Computed values

At the optB88-vdW level, Pd substituting for Ni in Ni3ZnSi2 (P6/mmm) (1 in 18) shows an electronic density of states near the Fermi level (within about 0.4 eV) of 0.413 states/eV per atom.